Calculated properties

[DFT-PBEsol] Ni36Al24N40 in amorphous form, melt-quench structure, spins initialised parallel (remark: some light atoms bonded to each other; its elements have begun to separate, so it may depend on the cell's size; not fully relaxed; a learned potential made the glass): separation of the closest pair of Al atoms = 2.51 Å, minimum Al–Ni pair distance r_min = 2.34 Å, minimum Al–N pair distance r_min = 1.77 Å, separation of the closest pair of Ni atoms = 2.27 Å, minimum Ni–N pair distance r_min = 1.72 Å, separation of the closest pair of N atoms = 1.12 Å
[harmonic transition-state theory on rev-vdW-DF2] reaction Ru(cymene)(tmm)* → Ru(cyclo[C(CH(CH3)2)CHCHC(CH2)CHCH])(tmm)* + H* on Ru(0001), cymene: p-cymene, tmm: trimethylenemethane (remark: this method missed its lab check on barriers; an adsorbate's ring lies on the surface, and has nearly left its metal): base-10 logarithm of the per-site reverse rate constant in s⁻¹ at 300 °C and unit coverages = -18.9
[r2SCAN+rVV10 with HSE06 band edges] 2H-molybdenum diselenide, substitutional tellurium impurity at the selenium site, dopant-favourable growth limit, (Δμ_Te, Δμ_Se) = (-0.35, -1.03) eV with respect to the elements (remark: not checked against measurements): formation energy in the 0 charge state with the Fermi level at the valence band maximum = 0.10 eV, formation energy for E_F in the middle of the band gap = 0.10 eV
[PBE0-D3(BJ)//ωB97X-D3(BJ)] gas-phase dissociative electron attachment e⁻ + Pd(NH2)(hfac) → Pd(hfac) + NH2⁻, hfac: hexafluoroacetylacetonato (remark: not checked against measurements): thermochemical threshold at 0 K = 1.49 eV